DFT results

A surface Pt atom (bonded to 9 Pt, and to C of the adsorbate; 0.2 Å above the adsorbate-free surface's top heavy atom; one of 6 alike) beside reacted dicobalt hexacarbonyl tert-butylacetylene (split into C12H9Co2O6 (on Pt) and H (on Pt)) on bare Pt(111) slab (coverage 0.94 per nm²) was studied in r2SCAN ΔSCF on r2SCAN+rVV10 geometries (remark: its lab check passed, but had no case like this; other products may be lower), where its EB(Pt 4f7/2) (EF = 0, calibrated to one experimental line) equals 71.57 eV, its XPS chemical shift of Pt 4f7/2 from the substrate component equals 0.50 eV, its Pt 4f7/2 core-level shift excluding final-state screening, relative to the same line of the substrate equals 0.14 eV and its relaxation contribution to the Pt 4f7/2 chemical shift with respect to the substrate peak equals 0.36 eV.